DFT results

CCSD(T)//PBE0-D3(BJ) predicts that the gas-phase reaction SiPhF3 → SiF3 + Ph (remark: not checked against measurements) has a BDE at 298 K of 459.0 kJ mol⁻¹. r2SCAN-D4//PBE0-D3(BJ) predicts that the gas-phase reaction MoOF3 → MoOF2 + F has a BDE at 298 K of 471.1 kJ mol⁻¹. CCSD(T)//PBE0-D3(BJ) gives the gas-phase reaction ReO3Me → ReO3 + Me a BDE at 298 K of 331.8 kJ mol⁻¹. CCSD(T)//PBE0-D3(BJ) gives the gas-phase reaction ZnCl(OtBu) → ZnCl + OtBu (remark: not checked against measurements) a BDE at 298 K of 379.5 kJ mol⁻¹. r2SCAN-D4//PBE0-D3(BJ) gives the gas-phase reaction Ti(NMe2)4(PMe3) → Ti(NMe2)4 + PMe3 (remark: not checked against measurements) a BDE at 298 K of 17.8 kJ mol⁻¹. r2SCAN-D4//PBE0-D3(BJ) predicts that the gas-phase reaction Ti(C5Me5)(OiPr)3 → Ti(C5Me5)(OiPr)2 + OiPr (remark: not checked against measurements) has a BDE at 298 K of 376.5 kJ mol⁻¹. PBE0-D3(BJ) gives the gas-phase reaction TaF2Cl3 → TaFCl3 + F a BDE at 298 K of 525.8 kJ mol⁻¹ and an entropy change of the reaction at 298 K and 1 bar of 162 J/(mol K). ωB97M-V//PBE0-D3(BJ) gives the gas-phase reaction Rh(tfac)3 → Rh(tfac)2 + tfac (tfac: trifluoroacetylacetonato) (remark: not checked against measurements) a BDE at 298 K of 285.2 kJ mol⁻¹, a Gibbs free energy of reaction at 298 K and 1 bar of 214 kJ mol⁻¹, a Gibbs free energy of reaction at 500 K and 1 bar of 164 kJ mol⁻¹ and a Gibbs free energy of reaction at 700 K and 1 bar of 115 kJ mol⁻¹. r2SCAN-D4//PBE0-D3(BJ) predicts that the gas-phase reaction MnBr → Mn + Br has a BDE at 298 K of 342.5 kJ mol⁻¹. ωB97M(2)//PBE0-D3(BJ) predicts that the gas-phase reaction Ti(NMe2)(OMe)3 → Ti(NMe2)(OMe)2 + OMe (remark: not checked against measurements) has a BDE at 298 K of 400.4 kJ mol⁻¹. ωB97M(2)//PBE0-D3(BJ) predicts that the gas-phase reaction PF5 → PF4 + F has a BDE at 298 K of 542.9 kJ mol⁻¹. PBE0-D3(BJ) gives the gas-phase reaction InBr3 → InBr2 + Br (remark: not checked against measurements) a BDE at 298 K of 301.2 kJ mol⁻¹ and an entropy change of the reaction at 298 K and 1 bar of 143 J/(mol K). r2SCAN-D4//PBE0-D3(BJ) gives the gas-phase reaction Rh(EtCp)(C2H4)2 → Rh(EtCp)(C2H4) + C2H4 (remark: not checked against measurements) a BDE at 298 K of 177.7 kJ mol⁻¹. r2SCAN-D4//PBE0-D3(BJ) gives the gas-phase reaction CoCl2(py) → CoCl2 + pyridine (py: pyridine) (remark: this method missed its lab check) a BDE at 298 K of 123.2 kJ mol⁻¹. r2SCAN-D4//PBE0-D3(BJ) predicts that the gas-phase reaction Ga(acnac) → Ga + acnac (acnac: 4-methylamino-3-penten-2-onato) (remark: not checked against measurements) has a BDE at 298 K of 395.7 kJ mol⁻¹. CCSD(T)//PBE0-D3(BJ) predicts that the gas-phase reaction Mo(CF3)Cl5 → MoCl5 + CF3 has a BDE at 298 K of 43.7 kJ mol⁻¹. ωB97M(2)//PBE0-D3(BJ) gives the gas-phase reaction GeH3(NiPr2) → GeH3 + NiPr2 (remark: not checked against measurements) a BDE at 298 K of 293.5 kJ mol⁻¹. ωB97M(2)//PBE0-D3(BJ) gives the gas-phase reaction GaH3(NH3) → GaH3 + NH3 (remark: this method missed its lab check) a BDE at 298 K of 85.0 kJ mol⁻¹. ωB97M(2)//PBE0-D3(BJ) predicts that the gas-phase reaction TeHCl → TeCl + H (remark: spin-orbit coupling is treated only roughly) has a BDE at 298 K of 255.8 kJ mol⁻¹. PBE0-D3(BJ) predicts that the gas-phase reaction InH3(py) → InH3 + pyridine (py: pyridine) (remark: this method missed its lab check) has a BDE at 298 K of 80.0 kJ mol⁻¹ and an entropy change of the reaction at 298 K and 1 bar of 140 J/(mol K). CCSD(T)//PBE0-D3(BJ) gives the gas-phase reaction Ni(CO)3(CNMe) → Ni(CO)3 + CNMe (CNMe: methyl isocyanide) a BDE at 298 K of 140.3 kJ mol⁻¹. ωB97M-V//PBE0-D3(BJ) gives the gas-phase reaction GaF3(CO) → GaF3 + CO (remark: this method missed its lab check) a BDE at 298 K of 45.8 kJ mol⁻¹, a Gibbs free energy of reaction at 298 K and 1 bar of 8 kJ mol⁻¹, a Gibbs free energy of reaction at 500 K and 1 bar of -19 kJ mol⁻¹ and a Gibbs free energy of reaction at 700 K and 1 bar of -46 kJ mol⁻¹. CCSD(T)//PBE0-D3(BJ) gives the gas-phase reaction MoCl4(NH2) → MoCl3(NH2) + Cl a BDE at 298 K of 239.8 kJ mol⁻¹. PBE0-D3(BJ) gives the gas-phase reaction Cu(hfac)2(NH3) → Cu(hfac)2 + NH3 (hfac: hexafluoroacetylacetonato) (remark: this method missed its lab check) a BDE at 298 K of 58.7 kJ mol⁻¹ and an entropy change of the reaction at 298 K and 1 bar of 120 J/(mol K).